[HSE06 on r²SCAN geometries] amorphous InGaZnO4 of low density (4.75 g/cm³), Zn atom (bonded to 4 O; 2.47 Å from the defect) at interstitial H (charge -1; as a hydroxyl; nearest metals Ga at 2.3 Å, Zn at 2.5 Å, Ga at 2.7 Å, Ga at 2.8 Å and Zn at 3.0 Å) (remark: such values missed their lab check; a learned potential made the glass; it may ionize in a larger cell; metals trap two of the electrons, and in HSE06 such forms are almost never as stable as charge +1; includes a lasting rearrangement of the glass): quadrupole coupling C_Q of ⁶⁷Zn = 18.4 MHz
[HSE06 on r²SCAN geometries] amorphous In-Ga-Zn oxide (In:Ga:Zn = 1:1:2), Zn atom (bonded to 4 O; 3.37 Å from the defect) at an O vacancy holding two H (charge +2; as one H on metal and a hydroxyl; the missing O was bonded to 2 In and 2 Zn; nearest metals Zn at 1.8 Å, In at 2.1 Å, In at 2.4 Å, Zn at 3.0 Å and Ga at 3.4 Å) (remark: such values missed their lab check; a learned potential made the glass): quadrupole coupling C_Q of ⁶⁷Zn = 20.4 MHz
[LAK on r²SCAN geometries] amorphous In-Ga-Zn-O (In:Ga:Zn = 1:3:6), Zn atom (bonded to 4 O; 3.71 Å from the defect) at an O vacancy (charge +2; the missing O was bonded to 2 Ga and 2 Zn; nearest metals Zn at 2.4 Å, Ga at 2.4 Å, Zn at 2.5 Å, Ga at 3.0 Å and Zn at 3.1 Å) (remark: such values missed their lab check; a learned potential made the glass): quadrupole coupling C_Q of ⁶⁷Zn = -12.3 MHz